Q: What does r²SCAN+U give for Ba2YCoO5 [P21/c]?
A: The largest sphere-integrated spin magnetic moment is 2.78 μB and the energy of the lowest competing magnetic order relative to the lowest altermagnetic order is -3.8 meV per magnetic atom.

Task: estimate the r2SCAN result for Ta2VB6 [P6/mmm].
Answer: density of states at the Fermi level 0.29 per eV per atom

Task: estimate the r2SCAN result for tetragonal LaRu2Zn2C [P4/mmm].
Answer: bulk modulus B 157 GPa

Task: estimate the r2SCAN result for Ba2Pt3AgSi4 [P-4m2].
Answer: Bader volume averaged over Ba sites 22.8 Å³, Bader volume averaged over Pt sites 24.6 Å³, Bader volume averaged over Ag sites 19.1 Å³ and Bader volume averaged over Si sites 15.4 Å³

Q: What does r²SCAN+rVV10 give for tetragonal AgAl5Se8 [P-42m]?
A: The slope of Eg versus pressure is 50.1 meV/GPa, the computed band gap volume deformation potential is -2.02 eV, the computed dE_g^dir/d ln V is -2.15 eV and the bulk modulus is 40.3 GPa.

Task: estimate the r2SCAN result for trigonal HfNbMn4 [P-3m1].
Answer: average volume per atom 15.2 Å3/atom

Q: What does r2SCAN give for trigonal InTiNbO6 [P-31c]?
A: The bulk modulus B is 183 GPa.

Q: What does r2SCAN give for hexagonal NbRhGa [P-62m]?
A: The real part of the dielectric constant at a wavelength of 633 nm is 10 and the ε″(633 nm) is 33.

Q: What does r2SCAN give for HfTiMnCo [F-43m]?
A: The real part of the dielectric constant at a wavelength of 633 nm is 10 and the ε″(633 nm) is 24.

Q: What does r2SCAN give for monoclinic Hf3NiGe3 [C2/m]?
A: The Bader volume averaged over Hf sites is 14.9 Å³, the Bader volume averaged over Ni sites is 14.1 Å³ and the Bader volume averaged over Ge sites is 19.8 Å³.

Task: estimate the r²SCAN+rVV10 result for Sr3CaY3Se8 [R-3m].
Answer: number of 4d electrons per yttrium atom in filled states 1.9, number of 4p electrons per selenium atom in filled states 5.0 and mean energy of the filled selenium 4p states measured from the Fermi level -3.91 eV

Task: estimate the r2SCAN result for La2Ni2Ga [Cmmm].
Answer: interband imaginary permittivity ε″ at 3 eV 12 and interband imaginary permittivity ε″ at 5 eV 7.0

Task: estimate the r²SCAN shifted to the HSE06 gap result for trigonal BaCu2GeS4 [P3121].
Answer: computed absorption edge offset above Eg 0.05 eV, direct-transition absorption onset at α = 10 × 10⁴ cm⁻¹ 3.00 eV, α_direct at λ = 589 nm 0.00 per μm and ideal solar cell efficiency for a 0.5 μm thick absorber with direct absorption only 13.2 %

Q: What does r2SCAN give for orthorhombic LaPt2Si [Cmcm]?
A: The interband imaginary permittivity ε″ at 3 eV is 10 and the interband imaginary permittivity ε″ at 5 eV is 8.3.

Q: What does r²SCAN+rVV10 give for rhombohedral La7CoCl12 [R-3]?
A: The in-plane electron effective mass m*ab is 18 mₑ and the electron mass parallel to the c-axis is 7.1 mₑ.

Task: estimate the r²SCAN+rVV10 result for tetragonal FrLiCdS2 [I-4m2].
Answer: ab-plane hole mass 1.9 mₑ and c-axis hole mass mh,c 0.92 mₑ

Q: What does r2SCAN give for tetragonal HfRhIrSn [I-4m2]?
A: The single-crystal elastic constant C11 is 277 GPa, the single-crystal elastic constant C12 is 176 GPa, the single-crystal elastic constant C13 is 167 GPa, the single-crystal elastic constant C33 is 331 GPa, the single-crystal elastic constant C44 is 81.4 GPa and the single-crystal elastic constant C66 is 151 GPa.

Task: estimate the r2SCAN result for trigonal La3In2Ga [P-3m1].
Answer: rigidity modulus 23.6 GPa, Young's modulus E 61.6 GPa, transverse contraction ratio 0.31, crystallographic density Dx 6.69 g/cm^3, bulk modulus 52.7 GPa and A^U 2.3

Task: estimate the r2SCAN result for Sc2NbRu3 [Cmmm].
Answer: N_3d(EF) of Sc in states/(eV·Sc atom) 0.17, N_4d(EF) of Nb in states/(eV·Nb atom) 0.22 and N_4d(EF) of Ru in states/(eV·Ru atom) 0.19

Q: What does r2SCAN give for monoclinic Au8Al2Bi [C2/m]?
A: The density of states at the Fermi level is 0.27 per eV per atom.

Task: estimate the r2SCAN result for Y6Mg23Ga [Fm-3m].
Answer: density of states at the Fermi level 0.48 per eV per atom

Q: What does r²SCAN+rVV10 give for monoclinic RbBaCuCl4 [P21/m]?
A: The me*[010] is 0.43 mₑ, the electron effective mass me* at 8° from c is 0.44 mₑ and the effective mass of conduction electrons along a direction inclined 8° to the reciprocal lattice vector a* is 0.54 mₑ.

Task: estimate the r2SCAN result for tetragonal Sc2ZrPt2 [P4/mbm].
Answer: average volume per atom 19.7 Å3/atom

Q: What does r2SCAN give for LaOs2 [P63/mmc]?
A: The resistivity–mean free path product along the worst axis is 14.8 ×10⁻¹⁶ Ω m².